Simulation summary

compound	case	functional	O-H(surf)···N hydrogen bond length (shortest, H···N) [Å]	largest change in Si–N bond distance upon adsorption [Å]	largest change in C–N bond distance upon adsorption [Å]
SiH<sub>3</sub>(NiPr<sub>2</sub>) on α-cristobalite SiO<sub>2</sub>(101) with 4.9 single silanols per nm²	coverage 0.61 per nm², intact	r2SCAN+rVV10	1.80	0.034	0.025